DFT results

La₂CoSn (R3m, no. 160) by GGA-PBEsol → lowest optical phonon at the zone centre (negative if imaginary) 80.65 cm⁻¹
CdGaAlSSe₃ (P1, no. 1), +1% biaxial strain in the (001) plane by GGA-PBEsol → lowest optical phonon at the zone centre (negative if imaginary) 64.22 cm⁻¹
ScIn₃Se₄Te₂ (Cm, no. 8) by mTASK → calculated smallest direct gap 0.727 eV
Sn7C (P-43m) by GGA-PBEsol → volume 29.3 Å³ per atom
titanium(III) nitride, +1.2% shear strain between [001] and [110] by GFN1-xTB (tight binding) → energy relative to the unstrained cell 0.421 meV/atom, shear stress 1.219 GPa
V2Nb4C3 (P-3m1) by PET-OMAD-S (machine-learned potential) (remark: doubtful: the cell is unstable against strain in DFT) → bulk modulus 197 GPa
K₂SnCd₂Te₄ (C2/m, no. 12) by HSE → bulk modulus 20 GPa
SrRhNi (Imma, no. 74) by GGA-PBEsol (remark: without LO-TO splitting) → top optical phonon 214 cm⁻¹
NaTlS (P3m1) by r²SCAN → hole mass (harmonic mean over directions) 0.818 m_e
YInGaAlN4 (Pm) by r²SCAN (remark: without LO-TO splitting) → top optical phonon 723 cm⁻¹
SrCaY₂Au₄Zn₄ (C2/m, no. 12), +1.2% biaxial strain in the (001) plane by r²SCAN → energy relative to the unstrained cell 1.959 meV/atom, mean in-plane stress, positive in tension 1.194 GPa
strontium hafnium oxide (Cmcm, no. 63), -1.5% biaxial strain in the (001) plane by r²SCAN → longest distance from Sr to its first shell of neighbours 2.659 Å, strain normal to the (001) plane 0.814 %
Mg₅TiGa₂ (C222, no. 21) by PBEsol+DMFT → largest lasting moment of a d shell in the paramagnet 0.851 μB, largest instantaneous moment of a d shell 1.931 μB, mass enhancement of the quasiparticles 1.421
Sc₄PAsBi₂ (P2/m, no. 10), at 1 GPa by GGA-PBEsol (remark: without LO-TO splitting) → top optical phonon 306 cm⁻¹
CsAlC₂S₃O₃ (P1, no. 1) by HSE → highest zone-centre vibration of the computed cell 1491 cm⁻¹
iron tetranitride (P-1, no. 2), -3% biaxial strain in the (001) plane by mBEEF → net moment 0.00 μB per atom
LiNaAlGaS₄ (I-4, no. 82) by HSE → density 2.447 g/cm³, mean distance to the nearest neighbour 2.348 Å, lattice constant a 5.937 Å, lattice constant c 9.814 Å, mean distance from Al to its 4 nearest neighbours 2.252 Å
HfOTe (P4/nmm, no. 129) by GGA-PBEsol (remark: without LO-TO splitting) → top optical phonon 565 cm⁻¹
Li₃InMn₄Sn₄ (I4mm, no. 107) by HSE12s → volume 22.8 Å³ per atom
Ru2CuPtO8 (Immm) by r²SCAN (remark: without LO-TO splitting) → top optical phonon 732 cm⁻¹
K₃MgCdBiO₆ (C2, no. 5), on the lattice of K3MgCoBiO6 by HSE → calculated smallest direct gap 3.332 eV
MgZn₅S₅Se (P3m1, no. 156) by MVS → mean electron mass 0.23 electron masses
BaMnAs (P4/nmm, no. 129) by BEEF-vdW → net moment 0.64 μB per atom
Zr₂InAlC (P4/mmm, no. 123) by MS2 → calculated band gap 0.00 eV
Li₄AuCl₃ (Pm-3m, no. 221) by PET-MAD-S 1.6 (machine-learned potential) → lowest optical phonon at the zone centre (negative if imaginary) 43.62 cm⁻¹
WAu₅ (Cmmm, no. 65) by HSE → bulk modulus 177 GPa
InGa₃PSb₂As (Pmm2, no. 25) by LDA → calculated band gap 0.00 eV
TaAuPtNi (I-4m2) by PET-OMat-S (machine-learned potential) (remark: without LO-TO splitting) → top optical phonon 191 cm⁻¹
CuAgGeS₂Te (Cm, no. 8) by PET-MAD-S 1.6 (machine-learned potential) → bulk modulus 57 GPa
TiMnCoSn (F-43m), -1.5% biaxial strain in the (001) plane by r²SCAN (remark: without LO-TO splitting) → top optical phonon 289 cm⁻¹
AlVO4 (C2/m) by GGA-PBEsol → mean electronic relative permittivity 5.148, long-wavelength refractive index (mean over directions) 2.269
CsNa2CuO2 (I4/mmm) by GGA-PBEsol (remark: doubtful) → hole mass (harmonic mean over directions) 2.741 m_e